InGa5Sb3Bi2As in No. 25 | DFT (r2SCAN) | mean nearest-neighbour (NN) distance of bismuth for a coordination number of 4 2.733 Å
ZnSnBiSb in Cc | DFT (PBEsol) | mean nearest-neighbour (NN) distance of bismuth for a coordination number of 4 2.807 Å
BiBa2Sb3O8 in No. 8 | rev-vdW-DF2 | mean nearest-neighbour (NN) distance of bismuth for a coordination number of 4 2.208 Å | mean nearest-neighbour (NN) distance of antimony for a coordination number of 4 2.122 Å